First-principles data

Calculations on B₄N₂PAs (R3m) (uniaxially strained by -1.5% along [0001], zero transverse strain) with r2SCAN meta-GGA yield an energy relative to the unstrained cell of 3.966 meV/atom and a uniaxial stress, positive in tension of -9.294 GPa.
With r²SCAN+rVV10, we obtain for InTe (R-3m) (-1.6% biaxial strain in the (0001) plane) an energy relative to the unstrained cell of 4.098 meV/atom and a mean in-plane stress, positive in tension of -1.102 GPa.
With GGA-PBEsol, we obtain for In₃AlAs₂Sb₂ (Cmm2) (under uniaxial strain of -1% in the [010] direction) an energy relative to the unstrained cell of 0.631 meV/atom and a uniaxial stress, positive in tension of -0.635 GPa.
With r2SCAN meta-GGA, we obtain for Ga₄In₂PSb₅ (P3m1) (biaxially strained by -2.4% in the (11-20) plane) an energy relative to the unstrained cell of 11.53 meV/atom and a mean in-plane stress, positive in tension of -2.725 GPa.
With r2SCAN meta-GGA, we obtain for AlInGa₂N₂As₂ (Pm) (biaxially strained by +1.5% in the (001) plane) an energy relative to the unstrained cell of 5.088 meV/atom and a mean in-plane stress, positive in tension of 3.105 GPa.
Calculations on rock-salt MgSe (Fm-3m) (under uniaxial strain of -2% in the [111] direction) with GGA-PBEsol yield an energy relative to the unstrained cell of 3.009 meV/atom and a uniaxial stress, positive in tension of -2.102 GPa.
With rVV10, we obtain for rhombohedral graphite (C) (R-3m) (+2% uniaxial strain along [11-20]) an energy relative to the unstrained cell of 10.84 meV/atom and a uniaxial stress, positive in tension of 19.15 GPa.
Calculations on Ag3AsSe4 (P-43m) (-1.6% biaxial strain in the (111) plane) with HSE06 hybrid DFT yield an energy relative to the unstrained cell of 2.766 meV/atom and a mean in-plane stress, positive in tension of -1.053 GPa.